Formula	Space group	Case	Theory	Remark	Result
Ba3Lu2O7	I4/mmm	-	SG4	-	average DOS within approximately ±0.4 eV of the Fermi level 0.905 states/eV per atom
RuLaSi3	No. 42	-	r2SCAN	-	average DOS within approximately ±0.4 eV of the Fermi level 0.367 states/eV per atom; frequency of the highest optical mode at Γ in the computed cell 395.1 cm^-1
CO2	No. 62	at 2 gigapascals	r²SCAN+D3(BJ)	-	lowest zone-centre optic mode frequency (negative when imaginary) 57.86 cm^-1
NaKTeCl6	No. 149	-	PET-OMAD-S (machine-learned potential)	-	modulus of rigidity (Hill average) 3.00 GPa; modulus of elasticity (Hill average) 8.17 GPa; elastic stiffness c11 19.20 GPa; elastic stiffness c12 12.27 GPa; elastic stiffness c13 7.54 GPa; elastic stiffness c33 8.89 GPa
Pt5Ag	No. 12	-	BLYP	-	ΔEf -0.01 eV/atom
Ti3N2	R3m	-	PET-MAD-S 1.6 (machine-learned potential)	-	cell volume per atom 11.3 Å³/atom
LaPtP	P63/mmc	-	r2SCAN	-	phonon contribution to the basal-plane electrical resistivity at room temperature 32.25 uOhm cm; phonon-limited resistivity along the c axis at room temperature 93.04 uOhm cm; λe-ph 0.247; electron MFP at room temperature 8.040 nm
Al3NiAg2	No. 123	-	SevenNet-0 (machine-learned potential)	doubtful: it relaxed to a cell whose proportions differ from the given one's by over 8%	cell volume per atom 15.4 Å³/atom
Hf2PbSrS4O2	No. 44	-	PBEsol	-	average bond length from S to its 2 closest atoms 2.535 Å
CdHg2Zn2Te5	I-4m2	-	PBEsol	-	calculated minimum direct energy gap 0.148 eV
MgNi2Nb	No. 123	-	SevenNet-0 (machine-learned potential)	-	lowest zone-centre optic mode frequency (negative when imaginary) 141.2 cm^-1
ZnPd5Nb	No. 123	-	PET-OMat-S (machine-learned potential)	-	cell volume per atom 16.1 Å³/atom
Zn3Be2SSe4	No. 160	at 2 gigapascals	r2SCAN	-	lowest zone-centre optic mode frequency (negative when imaginary) 42.86 cm^-1; average high-frequency dielectric constant 5.861; polarization-averaged long-wavelength refractive index 2.421; signed birefringence (nε − nω) 0.018
Sn5SiP6	No. 8	-	r²SCAN+D3(BJ)	-	cell volume per atom 25.5 Å³/atom
Zn2Pt4HfMg	No. 123	keeping the MgHfRh4Zn2 lattice	GAM	-	average DOS within approximately ±0.2 eV of the Fermi level 0.533 states/eV per atom
ScAl3C3	P63/mmc	-	evGW@r²SCAN	-	calculated minimum direct energy gap 2.649 eV